Ca<sub>2</sub>SbH (space group P4/nmm) by WC -> volume 22 Å³/atom